DFT results

a free-standing (101) film of 4 cation layers cut from anatase (I41/amd) TiO2, at -2% biaxial strain, bare | r2SCAN+rVV10 (remark: not checked against measurements; the k-mesh can miss a band edge) | ionisation energy (mean of both faces) 7.70 eV | electron affinity (mean of both faces) 4.84 eV | calculated band gap (counting any surface states) 2.85 eV
AlMe2Cl adsorbed on bare diamond(100), with symmetric dimers (2×1), adsorbed without dissociation, 0.99/nm² | ωB97M-V//r2SCAN+rVV10 (remark: the same calculation in r2SCAN+rVV10 missed its lab check; partly dissociated, with a bond stretched by over 18%; at best metastable, as a reacted form is lower in r2SCAN+rVV10) | adsorption energy (against half a free [AlMe2Cl]2 molecule) -0.56 eV
diamond cubic Si [Fd-3m], Te on Si's site next to a vacancy of Si, net spin 1 μB at charge +1 and 2 μB at charge 0 | DD-r2SCAN + one-dimensional multiphonon theory with HSE06 coupling (remark: the spin is unsure; the carrier changes its orbital on the way; from an extrapolated curve; such values missed their lab check badly, and real capture can be far faster) | direct multiphonon capture cross-section at 300 K (hole capture at charge 0) 9.7e-16 cm²
HF + SiH<sub>2</sub>(OH)(OSiH<sub>3</sub>) reaction yielding SiH<sub>2</sub>F(OH) + SiH<sub>3</sub>(OH) in water, 1 M in pure H2O, no dissociation, no explicit solvent waters | r2SCAN-D4/SMD//B3LYP-D4 (remark: checked against only a few measurements; the continuum hydrates HF too weakly) | Gibbs energy of reaction at 25 °C -30.8 kJ/mol
the gas-phase dissociation ZrOI2⁺ → ZrI2 + O⁺ | ωB97M-V//ωB97X-D3(BJ) (remark: not checked against measurements) | dissociation energy at 0 K 12.14 eV
isolated system of one neutral sodium atom and one neutral titanium atom, head-on impact, CM-frame energies, lowest electronic state obtained | scalar-relativistic r2SCAN (remark: not checked against measurements; r2SCAN's free Ti atom has a configuration that isn't the lowest in CCSD(T)) | distance of closest approach (at 1 eV) 2.021 Å | distance of closest approach (at 3 eV) 1.745 Å | distance of closest approach (at 10 eV) 1.430 Å | distance of closest approach (at 30 eV) 1.168 Å | distance of closest approach (at 100 eV) 0.861 Å | distance of closest approach (at 300 eV) 0.607 Å
methylated a-SiO<sub>2</sub> (SiOCH model) with 2.8 Si-CH<sub>3</sub> and 1.4 OH per nm², (ethylcyclopentadienyl)(pyrrolyl)ruthenium adsorbed on a full inhibitor layer of acetic acid (bound by AcOH + OH* → C2H3O2* + H2O; 0.7 per nm²), simulation cell cross-section 1.45 nm² | ωB97M-V//r2SCAN+rVV10 (remark: not checked against measurements; one patch of a glass that a learned potential made; the slab may have a lower form) | molecular adsorption energy (negative if bound) -0.74 eV
gaseous Et2S, name: diethyl sulfide | r2SCAN-D4//ωB97X-D3(BJ) (remark: this method's mean absolute error is over its lab check's limit) | vertical ionization energy 8.24 eV
polar orthorhombic (Pca21) ZrO2 with La on 3.12% of the cation sites and F on 1.56% of the anion sites, stress-free, one quasi-random Zr31LaO63F cell, uniform polarization reversal with oxygen crossing the cation planes, through Pbcm | DFT (PBEsol) (remark: the same calculation in r2SCAN+rVV10 missed its lab check; real films switch at far lower fields) | intrinsic coercive field from the path's steepest slope (forward) 14.1 MV/cm | intrinsic coercive field from the path's steepest slope (backward) 14.1 MV/cm
LuNiSn [Pnma], r2SCAN structure, axes b < a < c | PBEsol + Boltzmann transport with a constant mean free path (remark: the same calculation in r2SCAN missed its lab check) | ordinary weak-field Hall coefficient at 295 K (negative if electron-like) (field along a) 4.81 ×10⁻¹⁰ m³/C | ordinary weak-field Hall coefficient at 295 K (negative if electron-like) (field along b) -0.129 ×10⁻¹⁰ m³/C | ordinary weak-field Hall coefficient at 295 K (negative if electron-like) (field along c) 1.64 ×10⁻¹⁰ m³/C | ordinary weak-field Hall coefficient at 295 K (negative if electron-like) (averaged over directions) 2.11 ×10⁻¹⁰ m³/C
BP (boron monophosphide) [F-43m], Ge solute atom at an P lattice site, coherent TB on (111),, rotational twin, q = -1, referenced to the corresponding bulk site on the polar fault's low-energy side | r2SCAN (VASP) (remark: not checked against measurements; uncertain by about 0.005 eV from the potential step across the fault) | site energy (1.0 Å from the fault's middle towards the cation face, in hexagonal stacking) -0.084 eV | site energy (1.6 Å from the fault's middle towards the anion face, in cubic stacking) 0.016 eV | site energy (3.6 Å from the fault's middle towards the cation face, in cubic stacking) -0.003 eV | site energy (4.3 Å from the fault's middle towards the anion face, in cubic stacking) 0.047 eV | site energy (6.9 Å from the fault's middle towards the anion face, in cubic stacking) 0.046 eV
bcc Mo(211) with one adsorbed Mo atom per cell, surface cell area 146 Å² | PBEsol + Boltzmann transport (remark: the same calculation in r2SCAN missed its lab check) | diffuseness 1 - p of electron scattering (share of drift momentum lost, 0 if specular) 0.634 | added resistivity times thickness per surface of a thick film (averaged over current directions) 7.07 μΩ cm nm | added resistivity times thickness per surface of a thick film (current along [1-1-1]) 6.35 μΩ cm nm | added resistivity times thickness per surface of a thick film (current along [01-1]) 7.79 μΩ cm nm | diffuse-scattering cross-section per defect 30.2 Å² | rise in resistivity times thickness over the clean surface's, scaled to one defect per nm² 3.37 μΩ cm nm
amorphous In-Zn-O with In:Zn = 1:3, O atom (bonded to 1 In and 3 Zn; 3.01 Å from the defect) at an O vacancy (charge 0; the missing O was bonded to 2 In and 1 Zn; nearest metals Zn at 1.6 Å, In at 1.9 Å, In at 2.3 Å, Zn at 2.7 Å and Zn at 3.1 Å) | HSE06 on r2SCAN geometries (remark: such values missed their lab check; a learned potential made the glass; it may ionize in a larger cell; the sign means little, as η is near 1) | quadrupole coupling C_Q of ¹⁷O -2.27 MHz
reaction Mo(N(CH3)2)2* → Mo(N(CH3)2)* + N(CH3)2* on Mo/N-terminated β-Mo2N(001) | harmonic transition-state theory on rev-vdW-DF2 (remark: this method missed its lab check on barriers; the saddle has no imaginary mode on a rigid slab; an earlier saddle may be higher) | log10 of the forward rate constant in s⁻¹ (200 °C) 1.6 | log10 of the forward rate constant in s⁻¹ (300 °C) 3.5 | log10 of the forward rate constant in s⁻¹ (400 °C) 4.9 | log10 of the backward rate constant in s⁻¹ (300 °C, per site at unit coverages) 11.2
SiH2I2 adsorbed on Ni-terminated δ-Ni2Si(100) (axes b < a < c) | rev-vdW-DF2 (remark: an adsorbate has partly split; some starts fell apart, so it may be short-lived) | shortest bond from adsorbate I to surface Ni 2.60 Å | shortest bond from adsorbate Si to surface Ni 2.22 Å | shortest bond from adsorbate H to surface Ni 1.58 Å | longest I-Si bond length within the adsorbate 3.10 Å | longest Si-H bond length within the adsorbate 1.73 Å
V_W+H_ad defect complex in freestanding 2H-WS<sub>2</sub> (monolayer) | rev-vdW-DF2 (remark: such values missed their lab check) | transition level above valence band (-1/-2) 2.07 eV | transition level below conduction band (-1/-2) -0.20 eV | transition level relative to the vacuum level (-1/-2) -3.86 eV
dimerized (100) surface of Si<sub>0.5</sub>Ge<sub>0.5</sub> with (2×1) periodicity and one hydrogen atom adsorbed on each dimer atom, C atom (in C5H9O2; bonded to 3 H and C; one of 2 alike) of reacted acetylacetone (enol) (turned into C5H9O2 (with H from the slab, on Si)), coverage = 0.82/nm2 | r2SCAN+rVV10 (remark: one random arrangement of the alloy; other products may be lower) | bond length C-H 1.09 Å | bond length C-C 1.52 Å | height above the adsorbate-free surface's top heavy atom 2.7 Å
β-trisilicon tetranitride, Ta replacing Si (TaSi), charge 0, spin 1/2, about Cs symmetry, nucleus: N with 2 Si at 1.69 to 1.71 Å and 1 Ta at 1.94 Å, 1.94 Å from the atom with the most spin, mean of 2 alike | HSE06 hybrid DFT | isotropic ¹⁴N hyperfine coupling a -1.78 MHz | axial ¹⁴N hyperfine coupling b (A∥ = a + 2b) 1.13 MHz | quadrupole coupling eQVzz/h of ¹⁴N 1.11 MHz | field-gradient asymmetry η 0.17 | net spin on the atom (in its Voronoi cell) 0.038 electrons | net s spin on the atom (in its PAW sphere) -0.001 electrons
gas-phase dissociation GaMe(OMe)2 → GaMe(OMe) + OCH3 | ωB97M-V//ωB97X-D3(BJ) (remark: not checked against measurements) | bond dissociation energy at 0 K 3.80 eV
amorphous indium gallium zinc oxide with an atomic ratio of In:Ga:Zn = 1:3:2, O atom (bonded to 1 In and 2 Ga; 3.77 Å from the defect) at an O vacancy (charge 0; the missing O was bonded to 3 Ga; nearest metals Ga at 1.4 Å, Ga at 1.7 Å, Ga at 2.1 Å, Ga at 3.5 Å and Ga at 3.5 Å) | r2SCAN meta-GGA (remark: not checked against measurements; a learned potential made the glass; with the core hole its sign may differ) | initial-state O 1s binding-energy shift (relative to its element's mean in the defect-free film) 0.09 eV | initial-state O 1s binding-energy shift (relative to the same atom without the defect) 0.08 eV
bare monoclinic ZrO2(-111), Hf atom (bonded to 4 N, and to 2 O of the surface) of intact adsorbed Hf(NEtMe)4, coverage 0.75 per nm² | PBEsol ΔSCF on r2SCAN+rVV10 geometries (remark: its lab check passed, but had no case like this; its calibration, in a metal, may not carry over; less sure for a transition metal in a compound) | core-level Hf 4f7/2 binding energy (from the vacuum level of the adsorbate-free surface, calibrated to one measured line) 20.19 eV
wurtzite Al0.75Sc0.25N with Ga on 50% of the cation sites, stress-free, one quasi-random Ga24Sc12Al12N48 cell, single domain | r2SCAN meta-GGA (remark: not checked against measurements) | piezoelectric constant e33 1.61 C/m² | piezoelectric constant e31 -0.55 C/m² | piezoelectric constant e15 -0.26 C/m² | piezoelectric constant e31,f of a clamped film -1.27 C/m²
gaseous ReO3H, name: hydridotrioxorhenium | B2GP-PLYP-D3(BJ)//ωB97X-D3(BJ) (remark: not checked against measurements; spin-contaminated) | vertical ionization energy 12.84 eV
antiparallel bilayer of HfS2 on GaS midway between AbbA BaC and AbbA CbA stacking, stacking order: bottom → top, anions: uppercase, in-plane lattices: strained to match | rev-vdW-DF2 (remark: not checked against measurements; sensitive to the choice of valence shells) | energy relative to AbbA BaC stacking 5.75 meV per unit cell | interlayer spacing between the facing atomic planes 3.156 Å
MoCl5 adsorbed on bare InP(110), coverage 0.68 per nm², intact | r2SCAN+rVV10 (remark: partly dissociated, with a bond stretched by over 18%) | deformation energy of the surface 1.67 eV | deformation energy of the adsorbate 2.29 eV | interaction energy of the deformed adsorbate and surface -6.39 eV | nonlocal dispersion term of the adsorption energy -0.53 eV | zero-point energy change on adsorption 0.00 eV | highest harmonic wavenumber of the adsorbate 387 cm-1
SiF<sub>4</sub> on the bare AlN(10-10) surface, coverage 1.08 per nm², reacted: split into SiF3 (on Al and N) and F (on Al), 1 Si-F bond opened | HSE06-D3//r2SCAN+rVV10 (remark: not checked against measurements; other products may be lower) | reactive adsorption energy from the gas (negative if exothermic) -3.76 eV
Al<sub>3</sub>Li [Pm-3m], O interstitial (O<sub>i</sub>) | DFT (PBEsol) (remark: not checked against measurements) | formation energy relative to that of O's most stable site (extreme Al-rich limit, where a native defect costs no energy) 0.00 eV | formation energy relative to that of O's most stable site (extreme Li-rich limit, where a native defect costs no energy) 0.00 eV | formation energy relative to that of O's most stable site (chemical potentials midway between their two extremes) 0.00 eV
gaseous GaMe2, name: dimethylgallium | ωB97M-V without VV10//ωB97X-D3(BJ) | dipole moment 0.43 D
an adlayer of chd on Ru(10-11), 0.93 nm² cell, chd: 1,3-cyclohexadiene | rev-vdW-DF2 (remark: not checked against measurements; a forced packing, past saturation) | mean adsorption energy per adsorbate (negative if bound) (4.3 per nm²) -1.11 eV
SiO<sub>2</sub>/4H-SiC stack with (0001) and (000-1) interfaces (model 2), C atom (bonded to 4 Si at 1.88 to 1.98 Å; 2.0 Å from the defect's centre; 1.3 Å into the 4H-SiC from the interface at the Si face (0001) of 4H-SiC) at a Si dangling bond (backed by three C) (charge -1; 0.5 Å into the 4H-SiC from the interface at the Si face (0001) of 4H-SiC) in a stack | r2SCAN ΔSCF on HSE06 geometries (remark: atoms' shifts narrowly missed their lab check; one small model of the interface) | core-level C 1s binding-energy shift (relative to the mean line inside the 4H-SiC without the defect) -0.64 eV
wurtzite gallium mononitride [P6<sub>3</sub>mc], N self-interstitial (N<sub>i</sub>), charge state +1, S = 1, approximately Cs symmetry | PBEsol on HSE06 geometries (remark: such values missed their lab check; not corrected for spin contamination; values under 150 MHz may be the supercell's) | zero-field splitting D (spin-spin part only) 14385 MHz | size of the zero-field splitting E (spin-spin part only) 54 MHz
gas-phase proton-transfer reaction HfCl<sub>4</sub> + H<sub>2</sub>O<sub>2</sub> → Hf(OOH)Cl<sub>3</sub> + HCl | PBE0-D3(BJ)//ωB97X-D3(BJ) (remark: the same calculation in ωB97M-V missed its lab check on activation energies; the saddle lies below the separated products) | activation enthalpy at 298 K (from separated reactants, singlet path) -3.2 kJ/mol